Computed values

orthorhombic La₂Ir₂Zn (Immm, #71) (keeping the La₂Ni₂Zn lattice) was studied in PBEsol, where its density of states within about 0.2 eV of the Fermi level equals 0.739 states/eV per atom, its Drude plasma energy (mean over directions) equals 4.498 eV and its resistivity times mean free path, ρλ (mean over directions) equals 11.40 10⁻¹⁶ Ω m². monoclinic MoRh (P2₁/m, #11) was studied in SCAN+rVV10, where its density of states within about 0.2 eV of the Fermi level equals 0.739 states/eV per atom and its mean Fermi velocity equals 5.276 10⁵ m/s. Within HSE06, Y2TiNiCu2Al3 (Amm2) is found to have a density of states within about 0.2 eV of the Fermi level of 0.613 states/eV per atom. Within AM05, tetragonal NiAu₃ (P4/mmm, #123) (ε_biax = -1.5% in the (001) plane) is found to have a density of states within about 0.2 eV of the Fermi level of 0.632 states/eV per atom and a mean Fermi velocity of 4.849 10⁵ m/s.